Computed values

When KCsBr₂ [R3̄m, rhombohedral] is calculated with HSE12, the computed band-gap energy is 5.77 eV.